GeHF⁻ + Cl dissociation channel of electron attachment to an isolated GeHFCl molecule; PBE0-D3(BJ)//ωB97X-D3(BJ) (remark: not checked against measurements); thermochemical threshold energy at 0 K 1.66 eV
electron-impact cracking of Te(CF3)Cl gas to Te(CF3)⁺ + Cl + 2e⁻; PBE0-D3(BJ)//ωB97X-D3(BJ) (remark: not checked against measurements); thermochemical threshold energy at 0 K 11.77 eV
process IrCl4(g) + e⁻ → IrCl3(g) + Cl⁺(g) + 2e⁻; CCSD(T)//ωB97X-D3(BJ) (remark: not checked against measurements); thermochemical threshold energy at 0 K 15.06 eV
the gas-phase dissociative ionization e⁻ + Re(OMe) → Re + OCH3⁺ (rearranged) + 2 e⁻; B2GP-PLYP-D3(BJ)//ωB97X-D3(BJ) (remark: not checked against measurements); thermochemical threshold energy at 0 K 10.05 eV
electron-impact cracking of SnH2F2 gas to SnH2F⁺ + F + 2e⁻; PBE0-D3(BJ)//ωB97X-D3(BJ) (remark: not checked against measurements); thermochemical threshold energy at 0 K 12.98 eV
gas-phase ion-pair formation e⁻ + MoCl3(NEtMe) → MoCl2(NEtMe)⁺ (rearranged) + Cl⁻ + e⁻; r2SCAN-D4//ωB97X-D3(BJ) (remark: not checked against measurements); thermochemical threshold energy at 0 K 7.42 eV
electron-induced dipolar dissociation of gaseous AlH2(SH) into AlH2⁺ and SH⁻; B2GP-PLYP-D3(BJ)//ωB97X-D3(BJ) (remark: not checked against measurements); thermochemical threshold energy at 0 K 8.95 eV
the gas-phase dissociative electron attachment e⁻ + SiPh(OMe)2 → Si(OMe)2 + Ph⁻; B2GP-PLYP-D3(BJ)//ωB97X-D3(BJ) (remark: not checked against measurements); thermochemical threshold energy at 0 K 1.14 eV
YO⁻ + Br dissociation channel of electron attachment to an isolated YOBr molecule; PBE0-D3(BJ)//ωB97X-D3(BJ) (remark: not checked against measurements); thermochemical threshold energy at 0 K 2.89 eV
the gas-phase dissociative electron attachment e⁻ + PEt → P⁻ + C2H5; PBE0-D3(BJ)//ωB97X-D3(BJ) (remark: not checked against measurements); thermochemical threshold energy at 0 K 1.89 eV
OH⁺ + Cr + 2e⁻ fragmentation channel of gas-phase Cr(OH) under electron ionization; CCSD(T)//ωB97X-D3(BJ) (remark: not checked against measurements); thermochemical threshold energy at 0 K 16.69 eV
electron-induced dipolar dissociation of gaseous GeH3(NH2) into GeH3⁺ and NH2⁻; CCSD(T)//ωB97X-D3(BJ) (remark: not checked against measurements); thermochemical threshold energy at 0 K 10.81 eV